| Formula | Case | Method | Remark | I<sub>IR</sub> per cell (E ⊥ surface) [km/mol] |
|---|---|---|---|---|
| hydroxylated α-cristobalite SiO<sub>2</sub>(101) (single silanols, 4.9 OH/nm²) | band of the O-H stretch of hydrogen-bonded OH2 bonded to La (one mode per cell) at the reacting site after the step La-O-H* + Hf(NMe2)4 → La-O-Hf(NMe2)3* + HNMe2 (earlier: LaCp3 binds at O-H and loses Cp as CpH, then H2O replaces the grafted group's Cp with OH, releasing CpH (twice)), slab model with a cell area of 1.6 nm² | PBEsol | not checked against measurements; another conformer than in r2SCAN+rVV10; other bonds also changed, which the equation doesn't show; the product may have lower forms | 360 |